At the DFT (r2SCAN) level, aluminum nitride (P63mc) (WZ, (11-20)[0001] shear loading, other σij = 0) (remark: past the first instability in r2SCAN) shows a smallest aluminum–nitrogen separation at maximum stress between atoms that were neighbours at zero strain of 1.86 Å and a longest Al-N distance at maximum stress among pairs that are neighbours in the undeformed lattice of 1.99 Å.